Q: What does DFT-PBE give for Sm3B4N in R-3m?
A: The V/N is 13.8 Å³/atom.

Task: estimate the DFT-r2SCAN result for Li2ZnN2 in P4_2/nmc.
Answer: ρ_calc 3.42 g cm⁻³, energy relative to the most stable decomposition products 516 meV/atom, atomization energy per atom 2.71 eV/atom and density of states at the Fermi energy 0.19 per eV per atom